Simulation summary

1. B₂PN, freestanding sheet, uniaxially strained by +1.6% along a shortest lattice vector, transverse dimensions unchanged: PET-MAD-S 1.6 (machine-learned potential) energy relative to the unstrained cell 4.464 meV/atom, uniaxial stress, positive in tension 2.594 N/m
2. Mo₆PtAl [No. 200], (110) biaxial strain, ε = -1.6%: PBEsol energy relative to the unstrained cell 11.99 meV/atom, mean in-plane stress, positive in tension -7.799 GPa
3. Rb₂CaHfSe₄ [No. 12], under uniaxial strain of +1.2% in the [100] direction: PET-MAD-S 1.6 (machine-learned potential) energy relative to the unstrained cell 0.984 meV/atom, uniaxial stress, positive in tension 0.800 GPa
4. HfZrTi₂O₈ [No. 89], -4.5% strain along [110], no Poisson relaxation: MACE-MPA-0 (machine-learned potential) energy relative to the unstrained cell 20.97 meV/atom, uniaxial stress, positive in tension -14.61 GPa